DFT results

According to r²SCAN on r²SCAN+rVV10 geometries, an I atom (bonded to 3 Ru of the surface; one of 3 alike) of reacted SiI4 (split into ISi (on O and Ru) and 3 × I (on Ru)) on Ru(0001), with a quarter layer of O in hcp hollows (2×2) (coverage 0.99 per nm²) (remark: other products may be lower) has an initial-state Bader charge of I (no core hole) of -0.15 e, a net Bader charge of the core-ionized iodine atom, core-hole charge included of 0.10 e, a ΔN<sub>Bader</sub> of the adsorbate (core-hole state minus ground state, overestimates charge transfer) of 0.84 and an initial-state ΔBE(I 3d5/2) range across like atoms (max − min) of 0.19 eV.
According to r²SCAN on r²SCAN+rVV10 geometries, an I atom (in ISi; bonded to Si) of reacted SiI4 (split into ISi (on Rh) and 3 × I (on Rh)) on bare Rh(111) (coverage 1.01 per nm²) (remark: other products may be lower) has an initial-state Bader charge of I (no core hole) of -0.53 e.